Computed values

[DFT-HSE06] freestanding 1T-ZrSe₂ monolayer with one Pd adatom (remark: such sites, shapes and spins missed their lab check): nearest-neighbour Pd–Se distance in charge state +2 = 2.47 Å, Pd atom height h relative to the outer atomic plane of the sheet at charge +2 = 1.07 Å, Bader charge of the Pd atom in charge state +2 = 0.20 e, total magnetic moment (spin only) in charge state +1 = 1 μB, nearest-neighbour Pd–Se distance in charge state +1 = 2.48 Å, Pd atom height h relative to the outer atomic plane of the sheet at charge +1 = 1.12 Å